Formula; Symmetry; System; Theory; Remark; Result
α-cristobalite SiO2(101) with 4.9 single silanols per nm²; -; etch step (*O)Si(CH3)3 + HF(g) → *OH + SiF(CH3)3(g) (HF breaking the last Si-O back bond), 1.63 nm² cell; RPBE//r2SCAN+rVV10; "r2SCAN+rVV10 missed its lab check on barriers; a lower path may exist"; "activation barrier (from the adsorbed state) 1.42 eV; transition-state energy (relative to the separated reactants) 1.14 eV; reverse barrier (from the adsorbed products) 1.60 eV"
amorphous InGaZnO4 of low density (5.53 g/cm³); -; "In atom (with a share of the trapped electrons; neighbours O at 2.11, 2.25, 2.34 and 2.50 Å; nearest metal In at 3.25 Å; 2.19 Å from the defect) at an O vacancy (charge 0; the missing O was bonded to 1 In, 1 Ga and 1 Zn; nearest metals Zn at 2.2 Å, In at 2.2 Å, Ga at 2.6 Å, Zn at 3.2 Å and Zn at 3.3 Å)"; HSE06 on r2SCAN geometries; "such values missed their lab check, which had only other elements; a learned potential made the glass; it may ionize in a larger cell"; "quadrupole coupling C_Q of ¹¹⁵In -299 MHz; field-gradient asymmetry η 0.35"
amorphous mixed oxide of indium, gallium and zinc in the atomic proportions 1:3:2; -; "O atom (bonded to 1 In, 1 Ga and 2 Zn; 3.76 Å from the defect) at interstitial H (charge -1; as H on metal; nearest metals Zn at 1.8 Å, In at 1.9 Å, Ga at 2.7 Å, In at 3.2 Å and Ga at 3.2 Å)"; r2SCAN meta-GGA; "not checked against measurements; a learned potential made the glass; usually not the lowest form at this charge; without the cell's charged background, about 0.2 eV higher per unit of positive charge; with the core hole its sign may differ"; "initial-state O 1s binding-energy shift (relative to its element's mean in the defect-free film) -0.17 eV; initial-state O 1s binding-energy shift (relative to the same atom without the defect) 0.04 eV"
Pca2₁ HfO2 with Y on 3.12% and Ta on 3.12% of the cation sites; -; stress-free, one quasi-random Hf30YTaO64 cell, uniform polarization reversal through the tetragonal structure; DFT (PBEsol); "the same calculation in r2SCAN+rVV10 missed its lab check; real films switch at far lower fields"; "intrinsic coercive field from the path's steepest slope (forward) 17.2 MV/cm; intrinsic coercive field from the path's steepest slope (backward) 18.3 MV/cm"
α-Al2O3; R-3c; Hf on Al's site, charge +1, no free-carrier scattering, 1e20 defects/cm³, averaged over directions; HSE06 (partly with r2SCAN force constants) + T-matrix and Boltzmann transport; "the same calculation in r2SCAN missed its lab check on dopants that give free carriers; the defect's scattering is probably a little low; may not be converged in the phonon mesh"; lattice thermal conductivity at 300 K (with only the defect's force-constant change) 32.4 W/(m K)
clean copper (111) surface; -; "reaction CoCp2 → C10H9Co* + H* (by C-H scission; CoCp2 = bis(cyclopentadienyl)cobalt) at a full inhibitor layer of aniline (bound by aniline → C6H6N* + ½ H2; 5.4 per nm²), less one molecule per cell,, 1.48 nm² cell, gas at 10 Pa"; transition-state theory on optB88-vdW//r2SCAN+rVV10; "not checked against measurements; a higher saddle may lie on the way; an unconfirmed saddle; assumes that the H is carried off; with estimated vibrations"; "log10 of the net rate per site in s⁻¹, ignoring competing reactions (150 °C) -33.0; log10 of the net rate per site in s⁻¹, ignoring competing reactions (250 °C) -26.9; log10 of the net rate per site in s⁻¹, ignoring competing reactions (350 °C) -22.8"
amorphous mixed oxide of indium, gallium and zinc in the atomic proportions 2:3:1; -; "In atom (neighbours O at 2.04, 2.06, 2.06, 2.13 and 2.64 Å; nearest metal Zn at 2.81 Å; 4.97 Å from the defect) at an O vacancy (charge +1; the missing O was bonded to 2 In and 1 Ga; nearest metals Ga at 1.8 Å, In at 2.5 Å, In at 2.5 Å, Zn at 2.9 Å and Ga at 3.0 Å)"; r2SCAN meta-GGA; "a learned potential made the glass; it may ionize in a larger cell; this form is never the stable one in HSE06"; "net s spin on the atom (in its PAW sphere) 0.010 electrons; net p spin on the atom (in its PAW sphere) 0.005 electrons; net d spin on the atom (in its PAW sphere) 0.000 electrons"
a free-standing (100) film of 6 cation layers cut from polar orthorhombic (Pca21) HfO2; -; polar axis c, 1×2 cell, bare; r2SCAN+rVV10; not checked against measurements; "mean bond length in cation layer 1 (counted from the surface, mean of both faces) 2.046 Å; mean bond length in cation layer 2 (counted from the surface, mean of both faces) 2.109 Å; mean bond length in cation layer 3 (counted from the surface, mean of both faces) 2.122 Å"
Ge dangling bond bonded to two Si atoms and one Ge atom near the interface between SiO2 and fully relaxed Si0.75Ge0.25(001); -; 0.9 Å into the Si0.75Ge0.25 from interface 1, total charge +1, reaction: Ge-H + H in a bond of the channel → bare Ge + H2; r2SCAN meta-GGA; "one path at one site in one model; the same calculation in HSE06 missed its lab check"; "energy of the initial state relative to the neutral dangling bond alone, H2 in the gas and a hole at the valence edge of Si0.75Ge0.25 -0.32 eV; energy of the transition state relative to the neutral dangling bond alone, H2 in the gas and a hole at the valence edge of Si0.75Ge0.25 0.67 eV; energy of the final state relative to the neutral dangling bond alone, H2 in the gas and a hole at the valence edge of Si0.75Ge0.25 0.41 eV"
gaseous S(O)H2; -; name: dihydridooxosulfur; ωB97M-V//ωB97X-D3(BJ); -; "O 2p share of the orbital emptied by vertical ionization 67 %; S 3p share of the orbital emptied by vertical ionization 16 %; H 1s share of the orbital emptied by vertical ionization 8 %; S 3s share of the orbital emptied by vertical ionization 6 %; share of the orbital emptied by vertical ionization that lies outside the free atoms' occupied shells 4 %; root-mean-square radius of the orbital emptied by vertical ionization 1.4 Å"
ceria (cerium(IV) oxide); -; hydrogen interstitial defect; DD-RSH-CAM; not checked against measurements; emission width at 300 K (hole capture at charge 0) 0.65 eV
the gas-phase ligand exchange NbF5 + AlI3 → NbF4I + AlFI2; -; -; ωB97M-V//ωB97X-D3(BJ); not checked against measurements; "reaction enthalpy at 298 K 13.1 kJ/mol; Gibbs energy of reaction at 100 °C and 1 bar 4.9 kJ/mol; Gibbs energy of reaction at 200 °C and 1 bar 2.5 kJ/mol; Gibbs energy of reaction at 300 °C and 1 bar 0.1 kJ/mol; Gibbs energy of reaction at 400 °C and 1 bar -2.3 kJ/mol"